DFT results

| Crystal | Symmetry | Case | Functional | Remark | Result |
|---|---|---|---|---|---|
| Ir3B2(010) | Fdd2 | 6.0 Å thick | PBEsol | - | work function 5.26 eV |
| TiSnSe4 | P2/c | Te(Se) defect (next to 2 Sn and 1 Ti), with 12.5% tellurium | HSE06+D3(BJ) | - | computed widest gap near the Fermi level 0.216 eV; computed gap between filled and empty levels 0.216 eV |
| ZrRh3Zn2 | P-3m1 | - | PBEsol | - | bulk modulus 195 GPa |
| Ru5Co | P-3m1 | Ag substituting for Ru (site 5 of 5), 10% Ag | r2SCAN | - | density of states within about 0.4 eV of the Fermi level 0.840 states/eV per atom; spin polarisation near the Fermi level -7.00 %; net spin moment of the cell 3.26 μB; largest spin moment on one atom 1.823 μB |
| GaAlS3 | R32 | neutral S vacancy (site 1 of 2), 70-atom cell, from the pure elements | PET-OMat-S (machine-learned potential) | - | defect formation energy 1.92 eV |
| Ga2AlTe3 | C2/m | O(i)⁰ defect, 36-atom cell, chemical potentials of the pure elements | r²SCAN+D4 | doubtful: it includes the strain energy of another functional's geometry | defect formation energy -3.61 eV |
| Hf3AlN | Cmcm | - | r2SCAN | - | volume 16.6 Å³ per atom |
| SnSi4C3Ge2 | P3m1 | As(C) defect (next to 1 Si), 1 out of 9 | PBEsol | - | substitution energy 1.11 eV |
| Co3Ni(100) | Pmmn | 7.9 Å thick | HSE06 | - | computed band gap 0.00 eV |
| AuCu2In | I-4m2 | V(Au)⁰ defect, 36-atom host supercell | PBEsol | - | density of states within about 0.4 eV of the Fermi level 0.305 states/eV per atom |
| Hg3S2Se(11-20) | P3m1 | 8.4 Å thick | rMS-RPBEl | doubtful: the cells may differ in a second way, such as a distortion that only some of them made, so their differences needn't come from the stated change | ionization potential 5.37 eV |
| BaAg2SiSe2Te2(100) | C2 | 11.0 Å thick | vdW-DF-cx | doubtful: it includes the strain energy of another functional's geometry | surface energy 0.37 J/m² |
| CaCo2P2 | P4/nmm | - | PBEsol | - | lattice constant a 3.843 Å; lattice constant c 9.123 Å; density 5.419 g/cm³; mean distance to the nearest neighbour 2.377 Å; shortest distance between two atoms 2.206 Å |
| RhFeNi2O6 | R3 | - | r²SCAN+rVV10 | - | computed gap between filled and empty levels 0.026 eV |
| CoPdSi | P4/nmm | V(Si)⁰ defect, 24-atom host supercell | r2SCAN | - | density of states within about 0.4 eV of the Fermi level 0.624 states/eV per atom; spin polarisation near the Fermi level -45.18 %; net spin moment of the cell 7.792 μB; largest spin moment on one atom 1.620 μB |
| 6R-tantalum(IV) sulfide | - | Pd(Ta) defect (site 1 of 2), 1 out of 8 | mBEEF | - | density of states within about 0.4 eV of the Fermi level 0.536 states/eV per atom |